Formula  Case  Method  Atomisation energy per atom [eV per atom]
CsCl-type RhGa  r2SCAN-optimized structure  RPA  4.93